Simulation summary

When cubic ScAu2Zn (Fm-3m, cubic) is calculated with optB88-vdW, the D(E) averaged from about 0.2 eV below to about 0.2 eV above E_F is 0.524 states/eV per atom and the ⟨v_F⟩ is 7.006 10⁵ m/s.